First-principles data

When RhCeSr2O6 (space group P21/c) is calculated with r2SCAN meta-GGA, the total magnetic moment per atom is 0.10 μ_B/atom. When PuSr2KBr8 (space group P2/m) is calculated with r2SCAN+rVV10, the total magnetic moment per atom is 0.42 μ_B/atom. We ran r2SCAN+U on Mn4ZnO8 (space group R-3m) and found that its total magnetic moment per atom is 0.00 μ_B/atom. When Ru6MnSi5 (space group Cmmm) is calculated with r2SCAN meta-GGA, the total magnetic moment per atom is 0.00 μ_B/atom. We ran r2SCAN meta-GGA on AlFe2Sc2 (space group Immm) and found that its total magnetic moment per atom is 0.00 μ_B/atom. When Co2SrAsP (space group I4mm) is calculated with r2SCAN meta-GGA, the total magnetic moment per atom is 0.24 μ_B/atom. We ran r2SCAN meta-GGA on ZnTi9S16 (space group Pc) and found that its total magnetic moment per atom is 0.00 μ_B/atom. We ran r2SCAN meta-GGA on Ni5Pd6Cu (space group Immm) and found that its total magnetic moment per atom is 0.52 μ_B/atom.